Simulation summary

[r²SCAN on HSE06 geometries] monoclinic ZrO2, Ca_Zr-Cl_O, charge 0, spin 1/2, on the O site with 3 Zr at a mean 2.09 Å, about C1 symmetry, nucleus: Ca with 6 O at 2.17 to 2.44 Å and 1 Cl at 2.59 Å, part of the defect, 2.31 Å from the atom with the most spin (remark: this charge is never the stable one; the isotropic part lacks core polarization): ⁴³Ca Fermi-contact hyperfine constant = 2.64 MHz, anisotropic ⁴³Ca hyperfine constant b (A∥ = a + 2b) = -0.33 MHz
[HSE] w-AlN, Ca_Al-Ti_Al, charge +1, spin 1/2, about C1 symmetry, nucleus: Ca with 5 N at 2.16 to 2.84 Å, part of the defect, 2.21 Å from the atom with the most spin (remark: the isotropic part lacks core polarization): ⁴³Ca Fermi-contact hyperfine constant = -17.6 MHz, anisotropic ⁴³Ca hyperfine constant b (A∥ = a + 2b) = -8.57 MHz